1. hexagonal Zr2In(10-10) in P6_3/mmc: DFT-r2SCAN electron work function 3.59 eV
2. Aurivillius-phase CaBi4Ti4O15 in Cmc2_1: DFT-HSE06 theoretical minimum direct band gap 4.04 eV; vs observed: band gap = 3.36 eV
3. monoclinic Mg3Al2N4 in C2/c: DFT-HSE06 mean atomic volume 10.7 Å³/atom
4. cubic ordered Mg0.75Zn0.25O(310) in Pm-3m: DFT-r2SCAN surface energy γ 1.48 J/m²
5. hexagonal SrPtO3 in P6_3cm: DFT-HSE06 theoretical minimum direct band gap 3.76 eV
6. orthorhombic Sc5As4Se in Immm: r2SCAN+rVV10 elongation of the crystal's equilibrium form 1.01, Wulff shape flatness 1, average surface energy of the equilibrium crystal shape 0.87 J/m², ΔE_f (5 nm particle) -1.539 eV per atom, sphericity Ψ of the equilibrium particle shape 0.81
7. cubic Ti4CN3 in Pm-3m: DFT-r2SCAN mean atomic volume 9.6 Å³/atom
8. zinc-blende CdSe(110): r2SCAN+rVV10 E_vac − E_VBM 5.97 eV; vs observed: CdSe (phase not stated): ionisation energy = 6.62 eV (single crystal, (110) face, 1x1 surface)